DFT results

Crystal & Space group & System & Theory & Remark & Result \\
\hline
TiVO3 & R32 & neutral Ti-on-V antisite, 40-atom cell, from the pure elements & r2SCAN & - & E_form -0.90 eV \\
tetragonal Al3 Ni2 Rh1 & P4/mmm, no. 123 & - & TM & - & density of electronic states g(E) within roughly 0.2 eV on either side of the Fermi level 0.380 states/eV per atom \\
ThSi2-type YSi2 & - & cerium substituting for yttrium (CeY), 1/10 substitution & AM05 & doubtful: it includes the strain energy of another functional's geometry & substitution energy -0.33 eV \\
cubic Cs1 H6 K1 Si1 & F-43m, no. 216 & - & r2SCAN & - & calculated band gap 2.65 eV \\
MnGe2 & Fmmm & - & r2SCAN & - & calculated band gap 0.00 eV \\
trigonal ordered Sr0.25Ca0.75Cu & P3m1, no. 156 & (11-20)-oriented surface, 6.2 Å thick film & r2SCAN & - & E_vac − EF 3.15 eV \\
tetragonal Cl1 I1 Pb1 & P4/nmm, no. 129 & (100)-oriented surface, 11.8 Å thick film & r2SCAN+rVV10 & - & calculated band gap 2.88 eV \\
LaYIr2P2O2 & P4mm & S substituting for P (site 1 of 2), 1 in 8 & PET-MAD-S 1.6 (machine-learned potential) & - & substitution energy 0.94 eV \\
monoclinic Ag2 Hg1 Se2 Si1 Te2 & C2, no. 5 & - & HSE06 & - & calculated maximum gap around the Fermi energy 0.894 eV; calculated E_LUMO − E_HOMO 0.894 eV \\
ScNi2Al & Fm-3m & (110) surface, 4.2 Å film & HSE06 & doubtful & density of electronic states g(E) within roughly 0.2 eV on either side of the Fermi level 0.461 states/eV per atom \\
trigonal La3 S1 Se2 & P-3m1, no. 164 & neutral selenium self-interstitial (Se_i), pure-element reservoirs, 24-atom supercell & r2SCAN & - & E_form 0.21 eV \\
monoclinic Co1 Ni2 Pt3 & C2/m, no. 12 & (100)-oriented surface, 19.4 Å thick film & r2SCAN+rVV10 & - & magnetic moment 0.83 μB per atom \\